Computed values

Calculations on the elementary step cyclo[CCH$_{2}$CH$_{2}$CHCHCHCH$_{2}$CH]* → cyclo[CCCH$_{2}$CH$_{2}$CHCHCHCH$_{2}$]* + H* on the Rh(211) surface with rev-vdW-DF2 yield a r(C···H) of the scissile bond in the transition structure of 1.50 Å, an abs(ν$_{imag}$) at the TS, rigid slab of 690 cm-1, a Bader charge on the adsorbate in the transition state (net) of -0.36 e and a zero-point energy contribution to the forward activation barrier of -0.12 eV.
Calculations on the reaction of adsorbed cyclo[CCHCH(O)CHCH] with adsorbed O to adsorbed cyclo[CCCH(O)CHCH] and OH on Ru(10$\bar{1}$1) with rev-vdW-DF2 (remark: the barrier may be too low, as DFT didn't follow the whole path) yield a r(C···H) of the scissile bond in the transition structure of 1.74 Å, a length of the forming H-O bond in the transition state of 1.06 Å, an abs(ν$_{imag}$) at the TS, rigid slab of 109 cm-1, a Bader charge on the adsorbate in the transition state (net) of -1.68 e and a zero-point energy contribution to the forward activation barrier of -0.11 eV.
With rev-vdW-DF2, we obtain for the reaction CHCHCHCH(C)O* → CHCCHCH(C)O* + H* on Mo(111) a r(C···H) of the scissile bond in the transition structure of 1.70 Å, an abs(ν$_{imag}$) at the TS, rigid slab of 837 cm-1, a Bader charge on the adsorbate in the transition state (net) of -2.70 e and a zero-point energy contribution to the forward activation barrier of -0.17 eV.
Calculations on the reaction CH$_{3}$C(O)NCH* + O* → CH$_{3}$C(O)NC* + OH* on the Ir(111) surface with rev-vdW-DF2 yield a r(C···H) of the scissile bond in the transition structure of 1.33 Å, a length of the forming H-O bond in the transition state of 1.29 Å, an abs(ν$_{imag}$) at the TS, rigid slab of 1467 cm-1, a Bader charge on the adsorbate in the transition state (net) of -0.84 e and a zero-point energy contribution to the forward activation barrier of -0.15 eV.